{"formula": "α-cristobalite SiO2(101) with 4.9 single silanols per nm²", "case": "reaction OH* + AcOH → OAc* + H2O (surface group's replacement), 1.63 nm² cell", "xc": "transition-state theory on r2SCAN+rVV10", "remark": "not checked against measurements", "log10 of the rate constant of crossing the barrier in s⁻¹ (from the adsorbed state, 400 °C)": 3.4}
{"formula": "H-covered Si(001)-2×1 with rebonded SB steps", "case": "reaction H* + H* → H2(g) (recombinative desorption) at the two atoms of the upper terrace's last dimer (Si-H and Ge-H), slab model with a 4.73 nm² lateral cell", "xc": "transition-state theory on HSE06-D3(BJ)//r2SCAN+rVV10", "remark": "r2SCAN+rVV10 missed its lab check on barriers", "log10 of the rate constant of crossing the barrier in s⁻¹ (400 °C)": -2.6, "log10 of the rate constant of crossing the barrier in s⁻¹ (600 °C)": 1.1, "log10 of the rate constant of crossing the barrier in s⁻¹ (800 °C)": 3.5, "log10 of the rate constant of crossing the barrier in s⁻¹ (1000 °C)": 5.1}
{"formula": "bare anatase TiO2(101)", "case": "reaction MeOH → OMe* + H* (dissociative adsorption), 1.16 nm² cell", "xc": "transition-state theory on rev-vdW-DF2//r2SCAN+rVV10", "remark": "r2SCAN+rVV10 missed its lab check on barriers", "log10 of the rate constant of crossing the barrier in s⁻¹ (from the adsorbed state, 100 °C)": 7.0, "log10 of the rate constant of crossing the barrier in s⁻¹ (from the adsorbed state, 200 °C)": 8.2, "log10 of the rate constant of crossing the barrier in s⁻¹ (from the adsorbed state, 300 °C)": 9.0, "log10 of the rate constant of crossing the barrier in s⁻¹ (from the adsorbed state, 400 °C)": 9.6}
{"formula": "hydroxyl-terminated α-Al2O3(0001), 15.3 bridging OH per nm²", "case": "reaction O-H* + [Cu(iPr-amd)]2 → O-Cu2(iPr-amd)* + HiPr-amd (first ligand exchange; iPr-amd = N,N'-diisopropylacetamidinato), slab model with a 1.37 nm² lateral cell", "xc": "transition-state theory on r2SCAN+rVV10", "remark": "this method missed its lab check on barriers; the products lie above the transition state", "log10 of the rate constant of crossing the barrier in s⁻¹ (from the adsorbed state, 100 °C)": -7.9, "log10 of the rate constant of crossing the barrier in s⁻¹ (from the adsorbed state, 200 °C)": -3.6, "log10 of the rate constant of crossing the barrier in s⁻¹ (from the adsorbed state, 300 °C)": -0.8, "log10 of the rate constant of crossing the barrier in s⁻¹ (from the adsorbed state, 400 °C)": 1.2}